Computed values

CrAu8In2 (Immm) was studied in r2SCAN, where its density of electronic states at εF equals 0.33 per eV per atom.
Pd7Al2Si2 (palladium aluminum silicide) (Imm2) was studied in r2SCAN, where its density of electronic states at εF equals 0.22 per eV per atom.